DFT results

α-PbO2-type TiO2 with 1 Ba for Ti and 2 F for O in 16 formula units, lowest arrangement found, stress-free | DFT (LDA) (remark: the same calculation in r2SCAN+rVV10 missed its lab check; the rutile cell is partly reconstructed; the rutile cell can't hold a distortion that may lower it; the α-PbO2-type cell is partly reconstructed; these methods wrongly put other TiO2 phases below rutile; the α-PbO2-type cell's phonons weren't tested) | E − E_rutile: -63.1 meV per formula unit
Zr5Pb3Sn (P63/mcm), r2SCAN structure | DFT (r2SCAN) | ballistic conductance per unit area across the (0001) plane: 0.414 ×10¹⁵ S/m² | ballistic conductance per unit area across the (10-10) plane: 0.244 ×10¹⁵ S/m² | ballistic conductance per unit area across the (11-20) plane: 0.246 ×10¹⁵ S/m² | ballistic conductance per unit area across the (10-11) plane: 0.372 ×10¹⁵ S/m²
the reaction SiH2I2* → SiH2I* + I* on Ni-terminated δ-Ni2Si(100) (axes b < a < c) | RPBE//rev-vdW-DF2 (remark: not checked against measurements; an adsorbate has partly split; a pose with a barely broken bond is lower) | reaction energy at infinite separation of the adsorbed species: -1.03 eV
5-atom Co cluster on α-cristobalite SiO2(101) with 4.9 F per 100 Å² | r²SCAN+rVV10 (remark: this method missed its lab check; reactions weren't searched for, so a lower one may exist) | energy of the surface-bond-breaking configuration relative to the lowest-energy intact configuration: -0.28 eV
underdense amorphous InGaZnO4 of density 5.53 g/cm³, Zn atom (bonded to 4 O; 3.69 Å from the defect) at an O vacancy holding two H (charge 0; as two H on metals; the missing O was bonded to 4 In; nearest metals In at 2.1 Å, In at 2.3 Å, In at 2.3 Å, In at 2.5 Å and Zn at 3.5 Å) | DFT (r2SCAN) (remark: not checked against measurements; a learned potential made the glass; the structure isn't a minimum in HSE06; with the core hole its sign may differ) | initial-state Zn 1s core-level binding energy shift relative to the Zn average in the defect-free film: -0.16 eV | initial-state ΔBE(Zn 1s) vs. the same atom without the defect: -0.08 eV
wurtzite-structure GaN alloyed with Sc at 33.3% cation-site occupancy, Sc atoms filling entire columns along c, Ga32Sc16N48 cell at its equilibrium lattice parameters | DFT (r2SCAN) (remark: not checked against measurements) | c-axis longitudinal speed of sound under open-circuit conditions: 7.32 km s⁻¹
the reaction Mo((CH3)3CN)2(N(CH3)2)2* → Mo((CH3)3CN)(N(CH3)2)2* + (CH3)3CN* on Mo(111) | r²SCAN+rVV10//rev-vdW-DF2 (remark: this method puts whole depositions too far uphill) | reaction energy at infinite separation of the adsorbed species: -1.60 eV
gas-phase reaction SiHBr3 → SiHBr2 + Br | PBE0-D3(BJ) | R(Si-Br_LG) in the reactant, LG = leaving group: 2.196 Å | overall Wiberg-Mayer bond order between the leaving ligand and the rest of the complex: 0.95 | relaxed force constant of the bond that breaks: 239 N/m | net Bader charge on the leaving group in the reactant: -0.68 e | vertical bond dissociation energy, electronic energy only: 387 kJ/mol
gaseous TiCl3(OiPr)⁺, doublet, cation of: trichloro(isopropoxo)titanium | ωB97X-D3(BJ) (remark: the ion is at best metastable) | smallest titanium–chlorine internuclear separation (central atom to ligand): 2.123 Å | longest center-to-ligand Ti–Cl distance: 2.136 Å | distance between Ti and O: 1.922 Å | smallest Cl–Ti–Cl bond angle: 112 deg | max. bond angle Cl-Ti-Cl: 113 deg | narrowest Cl–Ti–O angle: 104 deg
outward hopping of F atoms at the Al3Sc(111) surface with Al/Sc termination, F coverage 1.1 nm⁻², lowest-energy subsurface site (depth ≤ 2.15 Å) → lowest-energy adsorption site | r²SCAN+rVV10 on rescaled rev-vdW-DF2 geometries (remark: not checked against measurements) | overall energy barrier without zero-point correction: 0.11 eV
thermal TiSi2 ALD (first pulse: Ti(CH3)Cl3, second pulse: SiH3Cl, substrate: Si-terminated TiSi2(111), Strukturbericht C54), doses: 10 Pa for 2 s then 100 Pa for 10 s, with 5 s purges | a mean-field microkinetic model on optB88-vdW//rev-vdW-DF2 (worse than guessing on published processes) (remark: this model missed its lab check; the model has no sink for the precursor's carbon, so any that stays limits growth; saturation is unsure, as dense layers rebuild the surface; no growth of TiSi2, with solid SiC favoured; that may be false, as this functional puts deposition too far uphill) | net Si GPC at 100 °C: 0.00 atoms/nm² | net Ti GPC at 100 °C: 0.00 atoms/nm² | net Si GPC at 200 °C: 0.00 atoms/nm² | net Ti GPC at 200 °C: 0.00 atoms/nm² | net Si GPC at 300 °C: 0.00 atoms/nm² | net Ti GPC at 300 °C: 0.00 atoms/nm²
α-CaF2, P dopant on a F site | DFT (r2SCAN) | unpaired-spin count for q = -2: 0.0 | local magnetic moment on the P atom in charge state +1, within its PAW sphere: 0.39 μB | local magnetic moment on the P atom in charge state -1, within its PAW sphere: 0.37 μB